- the second transition state in the aqueous cleavage of the Si-H bond of Si(OH)3-H by F⁻ with NH4⁺, 3 further explicit waters, etchant at 1 mol/L, its parts already together, associative path; at this point: Si-H breaks and H transfer: B3LYP-D4/C-PCM length of the Si–H bond to the leaving group 1.904 Å, modulus of the imaginary frequency ωi 633 1/cm
- second intermediate in the aqueous cleavage of the Si-H bond of SiH(GeH3)(OH)-H (a cluster model of SiGe) by OH⁻, 3 further explicit waters, etchant at 1 mol/L, associative path; at this point: with the bond broken and a new group on the center: B3LYP-D4/C-PCM length of the Si–H bond to the leaving group 3.509 Å
- intermediate in the aqueous oxidation of the Si-H bond of Si(SiH3)(OH)2-H (a cluster model of silicon) by H2O2 with HF, 3 further explicit waters, etchant at 1 mol/L, its parts already together, multistep oxidation; at this point: adduct: B3LYP-D4/C-PCM length of the Si–H bond to the leaving group 1.482 Å
- the second transition state in the aqueous oxidation of the Si-H bond of Si(SiH3)2(OH)-H (a cluster model of silicon) by H2O2 with HCl, 3 further explicit waters, etchant at 1 mol/L, its parts already together, multistep oxidation; at this point: H transfer: B3LYP-D4/C-PCM length of the Si–H bond to the leaving group 1.475 Å, modulus of the imaginary frequency ωi 272 1/cm